A hafnium dopant on a scandium site in Sc3MoO6 [R-3] (1 in every 12 substituted) was studied in HSE, where its computed widest gap in the density of states around EF equals 1.596 eV and its largest on-site spin moment equals 1.927 Bohr magnetons. Al substituting for Sn in LiSnBr3 [R3c] (1 in 8) was studied in GW (G₀W₀@r2SCAN), where its computed widest gap in the density of states around EF equals 3.033 eV and its computed energy gap between occupied and unoccupied states equals 3.033 eV. Cd2HgSTe2 [I-4m2] was studied in r²SCAN, where its computed widest gap in the density of states around EF equals 0.465 eV and its computed energy gap between occupied and unoccupied states equals 0.465 eV. Cd2Zn6S5Te3 [P3m1] was studied in HSE, where its computed widest gap in the density of states around EF equals 0.599 eV and its computed energy gap between occupied and unoccupied states equals 0.599 eV.